Compound	Space group	Case	Theory	Result
ZnSCl2	C2, monoclinic	gap: HSE06, wavelength: 589, thickness: 500	r²SCAN with independent particles and HSE06's gap, at long wavelengths	independent-particle refractive index in the long-wavelength limit 1.73; Δn(ω→0) in the IPA 0.118
ordered GeTe0.4S1.6	P-4, tetragonal	neutral germanium vacancy, under germanium-rich conditions	r²SCAN	E_f 0.42 eV
Pd4GaAl4	R-3m, rhombohedral	-	r²SCAN	B_0 150 GPa
Pd8CuAg5Hg2	C2/m, monoclinic	-	r²SCAN-L	crystallographic density D_x 11.68 g/cm3; Fermi-level density of states 0.49 per eV per atom
Si4O7S2	C2, monoclinic	-	r²SCAN	crystallographic density D_x 2.23 g/cm3; cohesive energy of the solid 5.89 eV per atom
(2-1-12) CuTi6N3S6 surface	P-31m, trigonal	-	r²SCAN	vacuum work function 4.92 eV
V2CP2	P63/mmc, hexagonal	-	PBEsol	shear modulus 105 GPa; tensile modulus 267 GPa
Sr2LaW2N6	I4/mmm, tetragonal	-	r²SCAN	mean atomic volume 14.8 A^3/atom
K2NaSiH3S2	I4cm, tetragonal	-	HSEsol	computed direct gap E_g^dir 4.27 eV; crystallographic density D_x 1.81 g/cm3; formation energy ΔE_cp relative to the most competing phases 69 meV per atom
Cs2Ag3Cu3Ge8Si6S24	P2	-	r²SCAN+rVV10	shear modulus 21 GPa; tensile modulus 54 GPa
BiWSbO6	Pca21, orthorhombic	-	r²SCAN	B_0 53 GPa
PdSb2(PO4)2(P2O7)2	R-3	-	HSE06	computed energy band gap 1.04 eV